Computed values

[r2SCAN meta-GGA] a-InGaZnO4, In atom (bonded to 6 O; 3.92 Å from the defect) at an O vacancy holding one H (charge +1; as H on metal; the missing O was bonded to 1 In, 1 Ga and 1 Zn; nearest metals Ga at 1.7 Å, Zn at 2.1 Å, In at 2.3 Å, Zn at 2.8 Å and Zn at 3.0 Å) (remark: such values missed their lab check, which had only other elements; a learned potential made the glass): ¹¹⁵In nuclear quadrupole coupling constant (C_Q) = -198 MHz, electric field gradient asymmetry parameter = 0.59